{"formula": "PtRhNiV", "sg": "I-4m2, no. 119", "xc": "r²SCAN", "highest spin moment in any atom-centred sphere [μB]": 0.55}
{"formula": "Au9PdMn2", "sg": "P4/mmm, no. 123", "xc": "r²SCAN", "highest spin moment in any atom-centred sphere [μB]": 4.37}
{"formula": "CoLaSi", "sg": "P4/nmm, no. 129", "xc": "r2SCAN+rVV10", "highest spin moment in any atom-centred sphere [μB]": 0.84}
{"formula": "dittmarite-type NH4NiPO4·H2O", "xc": "r2SCAN+U+rVV10", "highest spin moment in any atom-centred sphere [μB]": 1.72, "energy by which the best altermagnetic configuration is favored over the best non-altermagnetic one [meV per magnetic atom]": -1.1}
{"formula": "Sn6Fe6Zr", "sg": "P6/mmm, no. 191", "xc": "r²SCAN", "highest spin moment in any atom-centred sphere [μB]": 2.71, "energy by which the best altermagnetic configuration is favored over the best non-altermagnetic one [meV per magnetic atom]": -301}
{"formula": "Ga2MnSrGe", "sg": "P4/mmm, no. 123", "xc": "r²SCAN", "highest spin moment in any atom-centred sphere [μB]": 2.42}
{"formula": "Na2NpBr6", "sg": "P42/mnm", "xc": "r2SCAN+U", "highest spin moment in any atom-centred sphere [μB]": 2.99, "avg. spin splitting (VBM − 1 eV to VBM) [eV]": 0.025, "mean spin-splitting energy over the first 1 eV of the unoccupied bands [eV]": 0.007, "energy by which the best altermagnetic configuration is favored over the best non-altermagnetic one [meV per magnetic atom]": -0.2}
{"formula": "IrRh5Cr2", "sg": "Amm2, no. 38", "xc": "r²SCAN", "highest spin moment in any atom-centred sphere [μB]": 2.49}
{"formula": "CsPuO5C", "sg": "P6_3/mmc, no. 194", "xc": "r2SCAN+U", "highest spin moment in any atom-centred sphere [μB]": 2.45}
{"formula": "Ti2Mn2RhIrGa2", "sg": "P-4m2", "xc": "r²SCAN", "highest spin moment in any atom-centred sphere [μB]": 3.68}
{"formula": "Mn2SrSb2", "sg": "P-3m1, no. 164", "xc": "r2SCAN+rVV10", "highest spin moment in any atom-centred sphere [μB]": 4.24}
{"formula": "NiFe6Ge6", "sg": "Immm, no. 71", "xc": "r²SCAN", "highest spin moment in any atom-centred sphere [μB]": 2.41, "energy by which the best altermagnetic configuration is favored over the best non-altermagnetic one [meV per magnetic atom]": -97}
{"formula": "Co3NiGa4", "sg": "P4/mmm", "xc": "r²SCAN", "highest spin moment in any atom-centred sphere [μB]": 0.89}
{"formula": "MoHfO4", "sg": "C2/m, no. 12", "xc": "r2SCAN+U", "highest spin moment in any atom-centred sphere [μB]": 1.15}
{"formula": "TaCr2BiO8", "sg": "Cmmm, no. 65", "xc": "r2SCAN+U", "highest spin moment in any atom-centred sphere [μB]": 2.40}
{"formula": "In2Mn3Cl8", "sg": "C2/m, no. 12", "xc": "r2SCAN+U+rVV10", "highest spin moment in any atom-centred sphere [μB]": 4.48}